First-principles data

## La6Sn3O2 [I4/mmm], (101) surface, 9.5 Å film
DFT-PBEsol results
density of states within about 0.2 eV of the Fermi level: 0.791 states/eV per atom

## SnAsTe3 [#160], 2D sheet, 1 monolayer
r2SCAN+rVV10 results
density of states within about 0.2 eV of the Fermi level: 0.480 states/eV per atom

## MgZn2Al2 [I4/mmm], (100) surface, 11.6 Å film
DFT-HSE06 results
remark: doubtful
density of states within about 0.2 eV of the Fermi level: 0.333 states/eV per atom

## MgZnBi [#12], 2D sheet, 1 monolayer
rVV10 results
density of states within about 0.2 eV of the Fermi level: 0.216 states/eV per atom